Simulation summary

| Formula | Space group | System | Method | Remark | Substitution energy [eV] |
|---|---|---|---|---|---|
| La$_4$SnAsS$_2$ | P2/m | Pb$_{As}$ center, sublattice concentration 1/4 | r²SCAN | - | 2.4 |
| K2NiF4-type C2S | - | Se$_{Si}$ center, sublattice concentration 1/5 | PET-OMat-S (machine-learned potential) | - | 7.8 |
| CaMn$_2$SnO$_6$ | R3 | In$_{Sn}$ center, sublattice concentration 1/4 | MS-PBEl | doubtful: it includes the strain energy of another functional's geometry | 0.5 |
| LiCdPSe$_4$ | I$\bar{4}$ | Zn$_{Li}$ center, sublattice concentration 1/5 | GGA-PBEsol | - | 2.0 |
| ZnSnAsSb | Cc | Hg$_{Zn}$ center, sublattice concentration 1/8 | GGA-PBEsol | - | 0.5 |
| NaCl-type cadmium selenide | - | Y$_{Cd}$ center, sublattice concentration 1/16 | r²SCAN | doubtful: it includes the strain energy of another functional's geometry | -3.9 |
| Y$_3$O$_4$Cl | Cmcm | N$_{O}$ center (site 1 of 3), sublattice concentration 1/16 | LDA | doubtful: it includes the strain energy of another functional's geometry | 5.8 |
| Ca3Pt4Si2 | C2/m | Ga substituting for Si, 1 in 6 | r²SCAN | - | 0.3 |
| CaGeTe$_2$ | R$\bar{3}$m | P$_{Te}$ center, sublattice concentration 1/14 | r2SCAN+rVV10+SOC | - | 1.3 |
| Mn$_2$V$_3$O$_8$ | C2/m | Fe$_{Mn}$ center, sublattice concentration 1/4 | GGA-PBEsol | doubtful | 0.9 |
| Ba2LaHfO6 | C2/m | Zr substituting for Hf, 1 in 4 | r2SCAN+D3(BJ)-ATM+SOC | doubtful: it includes the strain energy of another functional's geometry | 0.3 |
| GaAl6P3As4 | C2/m | Zn substituting for Al (next to 5 As and 1 P), 1 in 18 | r²SCAN | doubtful: it includes the strain energy of another functional's geometry | 0.7 |
| Hf$_3$NbAl$_2$C$_2$ | P3m1 | Pb$_{Al}$ center (next to 6 Al, 3 Hf and 3 Nb), sublattice concentration 1/8 | HSE | - | 0.4 |
| Y$_2$HfN$_3$ | P$\bar{3}$m1 | Zr$_{Hf}$ center, sublattice concentration 1/4 | GGA-PBEsol | - | 0.0 |
| BiTeO$_3$I | P2$_1$/c | Pb$_{Bi}$ center, sublattice concentration 1/4 | r2SCAN+D3(BJ) | - | 1.0 |
| ZrAgZn$_2$ | P4/mmm | Al$_{Zn}$ center, sublattice concentration 1/16 | PET-OMAD-S (machine-learned potential) | - | -0.3 |
| zinc blende ZnS | F$\bar{4}$3m | Pt$_{Zn}$ center, sublattice concentration 1/16 | r²SCAN | - | 3.4 |
| BeZnSi$_2$As$_4$ | I$\bar{4}$ | Hg$_{Zn}$ center, sublattice concentration 1/4 | HSE | doubtful: it includes the strain energy of another functional's geometry | 1.1 |
| Ag$_2$AlAsS$_4$ | P1 | Zn$_{As}$ center, sublattice concentration 1/4 | HSE | doubtful: it includes the strain energy of another functional's geometry | -1.5 |
| tantala | Cmmm | Er$_{Ta}$ center, sublattice concentration 1/12 | GGA-PBEsol | - | 3.5 |
| InAl2NAs2 | Cm | Si substituting for N, 1 in 6 | r²SCAN | - | 2.2 |
| Ba$_4$Rh$_2$Ag | I$\bar{4}$2d | Pt$_{Ag}$ center, sublattice concentration 1/4 | GGA-PBEsol | - | -0.9 |
| Au$_3$Cu | Pm$\bar{3}$m | Sc$_{Au}$ center, sublattice concentration 1/24 | PET-MAD-S 1.6 (machine-learned potential) | - | -2.0 |
| Al$_2$PSb | Pmc2$_1$ | Pb$_{Al}$ center (site 2 of 2), sublattice concentration 1/16 | r²SCAN | - | 1.7 |
| Sc$_4$PAsSb$_2$ | P2/m | Sn$_{As}$ center, sublattice concentration 1/4 | PET-MAD-S 1.6 (machine-learned potential) | - | 2.5 |
| lead metastannate | R$\bar{3}$ | Al$_{Sn}$ center, sublattice concentration 1/8 | HSE | doubtful: it includes the strain energy of another functional's geometry | -0.9 |
| Ni3Si4 | R-3m | Sn substituting for Si (6-fold site), 1 in 16 | rev-vdW-DF2 | doubtful: it includes the strain energy of another functional's geometry | 0.3 |
| Hf$_5$Ti$_2$C$_7$ | P$\bar{1}$ | Ta$_{Hf}$ center (site 3 of 3), sublattice concentration 1/10 | GGA-PBEsol | - | 0.2 |
| YPd$_9$In$_2$ | P4/mmm | Cu$_{Pd}$ center (site 4 of 4), sublattice concentration 1/18 | r²SCAN | - | 0.3 |
| anti-NiAs-type niobium mononitride | - | Ba$_{Nb}$ center, sublattice concentration 1/24 | MACE-MPA-0 (machine-learned potential) | - | 4.9 |
| MgHf$_2$In$_3$ | Cmmm | Al$_{Mg}$ center, sublattice concentration 1/6 | r²SCAN | - | 0.2 |
| chalcopyrite CdSnAs2 | I-42d | Pb substituting for Sn, 1 in 8 | r²SCAN | - | 0.6 |